Simulation summary

formula	symmetry	system	theory	remark	result	experiment
CsBI4	F-43m	-	G0W0 from r²SCAN	-	calculated G₀W₀ gap 4.57 eV	-
As2Te	P-3m1	-	r²SCAN+rVV10	-	atomic volume 24.9 Å³ per atom	-
Be12CuBa	Fm-3c	-	r²SCAN	-	atomic volume 11.1 Å³ per atom	-
Sn2KSb2	R-3m	-	r²SCAN+rVV10	with most of the surface rearranged	average surface energy of the equilibrium crystal shape 0.44 J m-2; proportion of the equilibrium particle surface occupied by the dominant facet type 29 %; particle flatness (Wulff model) 1; elongation ratio of the Wulff shape 1.04; sphericity (Wulff construction) 0.95; formation energy of a 5-nanometer particle -0.143 eV atom⁻¹	-
GeSi15C16	Pmm2	-	DD-r²SCANH with spin-orbit coupling	-	calculated bandgap energy 2.52 eV	-
AlGaTe2	Cmc21	no spin	r²SCAN+rVV10	-	atomic volume 31.1 Å³ per atom	-
orthorhombic ZnGeN2	Pna21	-	r²SCAN	-	crystallographic density D_x 6.07 g/cm^3; formation energy with respect to competing phases -229 meV/atom; energy of cohesion 4.07 eV atom⁻¹	-
Au7Ta6C4	R3m	(0001) facet	r²SCAN	on the first side of (0001), next to Au	H2O dissociation barrier relative to the adsorbed molecule at the r2SCAN level 1.62 eV; E_a(H2O(g) dissociative adsorption, r2SCAN) 1.34 eV; final-state energy for H2O dissociation onto adjacent sites (r2SCAN) 1.04 eV; energy of the H2O dissociation transition state with the r2SCAN functional 1.34 eV	-
GeSi2O6	C2	-	HSE	-	calculated lowest direct bandgap 6.98 eV	-
Zn8Ge6IrNbO24	P-1	-	r²SCANh	-	ΔH_f -1.70 eV atom⁻¹	-
Ta13Nb2Tl	P4/nmm	-	r²SCAN	-	ΔH_f 0.04 eV atom⁻¹	-
BaAc2O4	R-3m	-	r²SCAN+rVV10	-	shear modulus 36 GPa; modulus of elasticity in tension 97 GPa	-
Sr2MgTeO6	C2/m	(10-1) surface	r²SCAN	-	E_surf 1.42 J m-2	-
Ga2Y10TeS7	Pm	(010) facet	r²SCAN	on the Y5GaS4 side of (010), with the saddle 0.25 eV below the gas	E_a(NH3(g) dissociative adsorption, r2SCAN) 0.00 eV	-
Hf7Ca2O16	R-3	-	r²SCAN, quasi-harmonic to first order	-	direction-averaged linear expansion coefficient α_L(300 K) computed with the r2SCAN functional 7.4 ×10⁻⁶ K⁻¹; linear thermal expansivity α averaged from 300 K to 1000 K using the r2SCAN meta-GGA 8.6 ×10⁻⁶ K⁻¹; r2SCAN Grüneisen parameter γ at 300 K 1.61; isochoric temperature derivative of pressure at 300 K from r2SCAN 4.23 MPa/K	-
Ti6Al2C5	R-3m	-	r²SCAN	-	crystallographic density D_x 4.30 g/cm^3; formation energy with respect to competing phases 41 meV/atom; energy of cohesion 6.48 eV atom⁻¹; total density of states (TDOS) at E_F 0.28 per eV per atom	-
AlBiSr2S5	Pnma	(010) facet	r²SCAN+rVV10	-	E_surf 0.52 J m-2	-
Ga2MgO4	Imma	-	HSE	-	ΔH_f -2.24 eV atom⁻¹	-
AlZrNi2	Fm-3m	-	r²SCAN	-	ΔH_f -0.61 eV atom⁻¹	-
CaLiAs	Pnma	-	HSE	-	calculated lowest direct bandgap 1.79 eV	-
K8H3O	P4/nmm	-	r²SCAN+rVV10	-	ΔH_f -0.45 eV atom⁻¹	-
Mn3Rh4Pd2Ga2Ge	P21/m	-	r²SCAN	-	atomic volume 14.0 Å³ per atom	-
Bi2Pb2Ni	P4bm	-	r²SCAN	-	atomic volume 27.0 Å³ per atom	-
Pr2SiO4Te	P21/c	-	r²SCAN	-	crystallographic density D_x 5.86 g/cm^3; formation energy with respect to competing phases 5 meV/atom	Pr2SiO4Te (β, monoclinic): density = 5.981 g/cm³ (single crystal, calculated from X-ray cell)
AlRuLu2	Fm-3m	-	r²SCAN	-	calculated bandgap energy 0.00 eV	-
Bi2InHgCs2	Ibam	-	r²SCAN+rVV10	-	crystallographic density D_x 6.86 g/cm^3; formation energy with respect to competing phases 1 meV/atom; energy of cohesion 2.11 eV atom⁻¹; total density of states (TDOS) at E_F 0.10 per eV per atom	-
CuMgBeInTe4	I-4	-	r²SCAN+rVV10	-	shear modulus 22 GPa; modulus of elasticity in tension 57 GPa	-
HgMg3S2Br4	C2/m	-	HSE	-	calculated bandgap energy 4.07 eV	-
Nb2Se3	P21/m	(10-1) facet	RPBE	on (10−1), next to Nb	RPBE activation energy for CO2 dissociation from the gas phase 1.91 eV; transition-state energy E_TS for dissociative adsorption of CO2 with the RPBE functional 1.91 eV	-
Pd2RuTi2	I4/mmm	(001) facet, sites: 1	RPA, on RPBE's structures	-	RPA adsorption energy of H -0.28 eV; E_ads^RPA(OH) -0.41 eV; ΔE_H* − ΔE_OH* at the RPA level 0.13 eV	-
In4Ga4(TeO6)3(AsO4)2	R-3	-	HSE	-	calculated bandgap energy 1.33 eV	-
TiHf3CsN5	P21/m	-	r²SCAN	-	atomic volume 13.3 Å³ per atom	-